* Si(100)-(2×1) passivated with one F per dimer atom (two per dimer), etch step (*Si)2(*SiF)SiF + HF(g) → (*Si)2SiF2 + *SiHF (HF breaking the Si-Si dimer bond), A = 1.18 nm² per surface cell: transition-state theory on rev-vdW-DF2//r2SCAN+rVV10 (remark: r2SCAN+rVV10 missed its lab check on barriers) common logarithm of the reaction frequency per free site in s⁻¹ at 25 °C, gas supplied at 1 Torr -15.2, common logarithm of the reaction frequency per free site in s⁻¹ at 250 °C, gas supplied at 1 Torr -7.3, common logarithm of the reaction frequency per free site in s⁻¹ at 600 °C, gas supplied at 1 Torr -3.0, log10 of the rate coefficient in s⁻¹ for crossing the activation barrier from the adsorbed state, 25 °C -9.0, log10 of the rate coefficient in s⁻¹ for crossing the activation barrier from the adsorbed state, 250 °C 0.3
* α-cristobalite SiO2(101) with 4.9 single silanols per nm², etch step (*O)Si(OH)3 + HF(g) → *OH + SiF(OH)3(g) (HF breaking the last Si-O back bond; once the site has reacted with 2 H2O), 1.63 nm² cell: transition-state theory on HSE06-D3(BJ)//r2SCAN+rVV10 with a CCSD(T) cluster correction (remark: r2SCAN+rVV10 missed its lab check on barriers) decadic logarithm of the barrier-crossing frequency per vacant site in s⁻¹ from the gas at 1 Torr and 250 °C -8.0, decadic logarithm of the barrier-crossing frequency per vacant site in s⁻¹ from the gas at 1 Torr and 600 °C -4.1, log₁₀[k(25 °C)/s⁻¹] for reaction from the adsorbed complex -15.7, log₁₀[k(250 °C)/s⁻¹] for reaction from the adsorbed complex -3.8, log₁₀[k(600 °C)/s⁻¹] for reaction from the adsorbed complex 2.6